Computed values

Crystal  Symmetry  System  Functional  V/N [A^3/atom]
orthorhombic Ga₂SeTe₂  Imm2, No. 44  under an applied pressure of 2 GPa  PET-MAD-S 1.6 (machine-learned potential)  28.1
LaTiGaGe2  I-4m2  -  DFT (PBEsol)  19.7